Computed values

According to r²SCAN ΔSCF, the nearest metal to an H on metal at two interstitial H from a split H2 (charge 0) in amorphous In-Zn-O with In:Zn = 2:1 (remark: not checked against measurements; a learned potential made the glass) has a site-averaged Zn 2p CLS (4 Zn sites, site BE minus mean Zn BE in the defect-free film) of 0.18 eV, a Zn 2p CLS (min. of 4 Zn sites, site BE minus average Zn BE in the defect-free film) of 0.06 eV, a highest Zn 2p core-level shift among 4 Zn sites, relative to the mean Zn 2p binding energy of the defect-free film of 0.45 eV and an intersite spread in the chemical shift of the Zn 2p photoelectron binding energy (1σ, restricted to the 4 sites where that atom is Zn) of 0.18 eV.
At the r²SCAN+rVV10 level, the band of the bend of OH bonded to Hf and Ti (one mode per cell) at the reacting site after the step Hf-O-H* + TiCl4 → Hf-O-TiCl3* + HCl (earlier: HfCl4 binds at O-H and loses Cl as HCl, then H2O replaces the grafted group's Cl with OH, releasing HCl (three times)) on α-cristobalite SiO₂(101) slab bearing 4.9 single silanols (≡Si-OH) per square nanometer of surface (cell area 1.6 nm²) (remark: not checked against measurements; the product may have lower forms) shows a surface-normal component of the infrared intensity per cell of 91 km/mol.
At the r2SCAN level, an O atom (bonded to 2 Ga and 1 Zn; 2.91 Å from the defect) at interstitial H (charge -1; as a hydroxyl; nearest metals Zn at 2.4 Å, Zn at 2.5 Å, Zn at 2.5 Å, Ga at 2.5 Å and Zn at 2.9 Å) in amorphous In-Ga-Zn-O (In:Ga:Zn = 1:1:2) (remark: such values missed their lab check; a learned potential made the glass; it may ionize in a larger cell; metals trap two of the electrons, and in HSE06 such forms are almost never as stable as charge +1) shows a ¹⁷O quadrupole coupling constant (C_Q) of 5.43 MHz and an electric field gradient asymmetry parameter of 0.60.
According to r²SCAN+rVV10, an O atom (in Cl2MoO2; bonded to Mo) of reacted MoO2Cl2 (turned into Cl2FMoO2 (with F from the slab, on F and Ti)) on fluorinated anatase TiO2(101), with 5.2 terminal F and 5.2 bridging F per nm² (coverage 0.86 per nm²) (remark: other products may be lower) has a bond length d(O-Mo) of 1.65 Å and a height above the topmost non-hydrogen atom of the adsorbate-free surface of 1.4 Å.
At the harmonic transition-state theory on rev-vdW-DF2 level, the reaction Ni(iPr-amd)2* + H* → Ni(iPr-amd)* + HiPr-amd* on Ni/Si-terminated NiSi(010) (axes b < a < c) (HiPr-amd: N,N'-diisopropylacetamidine, iPr-amd: N,N'-diisopropylacetamidinate) (remark: this method missed its lab check on barriers; the surface itself rearranges; the barrier may be far too high, as the path may not begin at the reactant's lowest pose; only an estimate, as no saddle converged) shows a log10 of the forward rate constant in s⁻¹ at 200 °C, per site at unit coverages of 0.8, a log10 of the forward rate constant in s⁻¹ at 300 °C, per site at unit coverages of 2.9 and a log10 of the forward rate constant in s⁻¹ at 400 °C, per site at unit coverages of 4.4.
According to r2SCAN, an O vacancy with 2 Al in place of 2 Hf beside it near the interface of monoclinic HfO2(001) on amorphous SiO2 (0.2 Å into the monoclinic HfO2 from interface 1) (remark: one site in one model; a nearby site is lower; a lower state of another sort isn't counted; the same calculation in HSE06 missed its lab check) has an ε(+1/0) − E_VBM (monoclinic HfO₂) of 0.45 eV and an ε(0/-1) − E_VBM (monoclinic HfO₂) of 3.22 eV.
At the DD-RSH-CAM level, an Ir_Al center in InAl₃As₄ [P-43m, No. 215] (alloy with ordered site occupancies) shows a nearest-neighbour Ir–As distance, charge state -1 of 2.40 Å, an Ir dopant offset from the lattice site at q = -1 of 0.20 Å, a nearest-neighbour Ir–As distance, charge state -2 of 2.42 Å and an Ir dopant offset from the lattice site at q = -2 of 0.17 Å.
At the r2SCAN level, an O atom (bonded to 3 Ga; 2.80 Å from the defect) at an O vacancy holding one H (charge -1; as H on metal; the missing O was bonded to 3 Ga; nearest metals Ga at 1.4 Å, Ga at 1.5 Å, Ga at 2.6 Å, Ga at 2.8 Å and Ga at 3.4 Å) in amorphous Ga₂O₃ (remark: not checked against measurements; a learned potential made the glass; the structure isn't a minimum in HSE06; metals trap two of the electrons; without the cell's charged background, about 0.2 eV higher per unit of positive charge; with the core hole its sign may differ) shows an initial-state O 1s core-level binding energy shift relative to the O average in the defect-free film of 0.40 eV and an O 1s binding energy shift in the initial-state approximation, relative to the same atom without the defect of 0.30 eV.
At the r²SCAN+rVV10 level, the reaction F* + H* → HF(g) (recombinative desorption) at an adatom and the nearest rest atom (Ge-F and Ge-H) on otherwise clean adatom-reconstructed Ge(111)-2×2 surface (1.66 nm² surface cell) (remark: not checked against measurements) shows a reaction energy to the separated products of 1.20 eV, a reaction energy to the adsorbed products, before desorption of 0.88 eV and a desorption energy of the gaseous product of 0.32 eV.
At the harmonic transition-state theory on optB88-vdW//rev-vdW-DF2 level, the reaction MoH2Cp2* + H* → MoH2(Cp)* + CpH* on Si-terminated Mo5Si3(110) (remark: the same calculation in rev-vdW-DF2 missed its lab check on barriers; the path may rise further; only an estimate, as no saddle converged) shows a log10 of the forward rate constant in s⁻¹ at 200 °C, per site at unit coverages of 0.1, a log10 of the forward rate constant in s⁻¹ at 300 °C, per site at unit coverages of 2.6, a log10 of the forward rate constant in s⁻¹ at 400 °C, per site at unit coverages of 4.4 and a log10 kb (s⁻¹ per site, unit coverages) at 300 °C of -10.7.
At the CCSD(T) with measured sublimation enthalpies and rev-vdW-DF2's formation energy of the solid level, the reaction TiI₄(g) + 4 SiH₃CH₃(g) → TiSi₂(s) + 2 SiI₂(g) + 4 H₂(g) + 4 CH₄(g) shows a 298 K reaction enthalpy of 1.31 eV.
According to r²SCAN+rVV10, the band of the O-H stretch of hydrogen-bonded OH bonded to two Hf (the higher in wavenumber of 2 such; one mode per cell) at the reacting site after the step O-H* + MoO2Cl2 → O-MoO2Cl* + HCl on hydroxylated monoclinic HfO₂(001) (bridging OH density 7.6 nm⁻²) (cell area 1.1 nm²) (remark: not checked against measurements; the product may have lower forms) has a surface-normal component of the infrared intensity per cell of 2.4 km/mol.
At the r2SCAN level, one impact of a neutral 50 eV Ar atom on CH₃/Si(111) at full coverage, one CH₃ per surface Si atom (impinging along the normal, aimed 0.1 Å from the highest Si, with the line 0.96 Å from an H atom 2.3 Å over the top and 0.99 Å from an H atom 2.3 Å over the top, surface at 0 K) (remark: not checked against measurements; a longer run might end differently; one trajectory, not a mean) shows an irreversible energy change: relaxed slab with the Ar and all ejecta at rest, over the untouched slab and the free projectile of 12.33 eV.
At the optB88-vdW//rev-vdW-DF2 level, the reaction Mo((CH3)3CN)2(N(CH3)2)2* → Mo(CH3C(CH2)(CH3)N)((CH3)3CN)(N(CH3)2)2* + H* on Mo(110) precovered with 2.3 (CH3)3CN per nm² (1.75 nm² cell) (remark: the same calculation in rev-vdW-DF2 missed its lab check on clean surfaces' barriers) shows a transition-state energy relative to the adsorbed reactant of 0.87 eV.
At the HSE06 level, the S_As-Si_As complex in gallium arsenide (charge-state-specific ground-state geometry) shows a relaxation volume in charge state 0 of -3.8 Å^3, a minimum dE_f/dε over defect orientations for biaxial tensile strain in the (001) plane, charge state 0 of 18 meV/%, a (dE_f/dε_∥)_max over orientations, (001) biaxial strain, tension positive, q = 0 of 23 meV/%, a dE_f/dε for uniaxial stress ∥ [110] (ε > 0 in tension, q = 0, min. over orientations) of 7 meV/% and a strain derivative of the defect formation energy for uniaxial stress along [110] (tensile strain positive), charge state 0, maximum over defect orientations of 11 meV/%.
At the HISS level, Ni on Y's site in cubic Y2O3 [Ia-3] (on the Y site with 6 O neighbours at a mean 2.28 Å, net spin 2 μB at charge -1 and 1 μB at charge -2, in a metastable form at charge -2) (remark: this method missed its lab check) shows a (1−/2−) CTL above the VBM of 5.43 eV and a (1−/2−) CTL below the CBM of 0.99 eV.